{"compound": "GaAl5N3As3", "space_group": "P1, triclinic", "system": "neutral vacancy on the N sublattice (site 1 of 3), 24-site supercell, all Δμ = 0 relative to the elemental phases", "method": "HSE06", "remark": "doubtful: it includes the strain energy of another functional's geometry", "E_f [eV]": 2.53}
{"compound": "AuCu2Zn", "system": "(100)-oriented slab, roughly 8 Å in thickness, outermost Au sites occupied by Pd", "method": "HSE06", "WF [eV]": 4.39}
{"compound": "Pb8S3SeTe4", "space_group": "R-3m, rhombohedral", "system": "neutral Se-on-S antisite, 32-site supercell, all Δμ = 0 relative to the elemental phases", "method": "MACE-MPA-0 (machine-learned potential)", "E_f [eV]": -0.10}
{"compound": "Ba2CaWO6", "space_group": "C2/m, monoclinic", "system": "(010) face, slab thickness = 5.9 Å", "method": "WC", "E_vac − E_VBM [eV]": 4.58}
{"compound": "Sr2GeO4", "space_group": "P2_1/m, monoclinic", "system": "(110) face, slab thickness = 7.9 Å", "method": "HSE06", "computed direct gap E_g,dir [eV]": 3.890}
{"compound": "Cd5ZnSe4Te2", "space_group": "P3m1, trigonal", "method": "HSE06", "computed max. energy gap near E_F [eV]": 0.830, "computed ε(lowest unoccupied) − ε(highest occupied) [eV]": 0.830}
{"compound": "Ag6Cu", "space_group": "R-3, rhombohedral", "system": "(11-20) face, slab thickness = 11.2 Å", "method": "HSE06", "WF [eV]": 4.05}
{"compound": "MnFe2ZnN", "space_group": "P4/mmm, tetragonal", "system": "Co atom occupying a Fe lattice site, 1 out of 12", "method": "r2SCAN", "density of states N(E) averaged over approximately E_F ± 0.4 eV [states/eV per atom]": 0.518, "DOS spin polarization near E_F [%]": -64.73, "net spin magnetisation per cell [μ_B]": 47.88, "largest on-site spin moment [μ_B]": 3.224}